Computed values

crystal & system & functional & remark & binding energy (positive if bound) relative to 2 separate atoms of interstitial H 3.9 Å into the amorphous SiO2 (Fermi level at the CBM of GaN) [eV] \\
\hline
O vacancy with 2 H atoms added near the interface between SiO$_{2}$ and the polar faces of GaN & a-SiO$_{2}$/GaN(0001) Ga-face, interface 1, 2.5 Å into the a-SiO$_{2}$ & HSE06 & one site in one model; not checked against measurements & 1.15 \\